H2SSe3V2 (Pm, no. 6) / vdW-DF2 (remark: doubtful) / mean electron mass 1.17 m_e
BaFeLaO4(100) (I4mm, no. 107), 7.5 Å thin film / PBEsol+DMFT / largest lasting moment of a d shell in the paramagnet 4.665 μB / largest instantaneous moment of a d shell 4.697 μB